Simulation summary

* clean (110)-oriented RuAl surface, surface Al atom (bonded to 6 Ru and 3 Al, and to F and C of the adsorbate; 0.1 Å above the adsorbate-free surface's top heavy atom) beside reacted CF (split into C (on Al and Ru) and F (on Al and Ru)), adsorbate coverage of 1.00 per nm²: PBEsol ΔSCF on r2SCAN+rVV10 geometries (remark: its lab check passed, but had no case like this; its calibration, in a metal, may not carry over; other products may be lower) Fermi-referenced Al 2p3/2 XPS binding energy calibrated to a single measured peak 72.77 eV
* Al7BN8 (space group No. 8), sulfur incorporated on the nitrogen sublattice (S_N), ordered alloy, lattice site 2a, coordination shell B ×1, Al ×3 at avg. 1.83 Å: DFT (r2SCAN) (remark: this charge state isn't settled) shortest S–B bond length, q = +1 2.01 Å, off-center displacement of S (charge state +1) 0.06 Å, shortest S–B bond length, q = -1 1.98 Å, off-center displacement of S (charge state -1) 0.02 Å